- intermetallic Fe₂Pt in I4/mmm, No. 139: MACE-MPA-0 (machine-learned potential) V/N 13.4 Å³/atom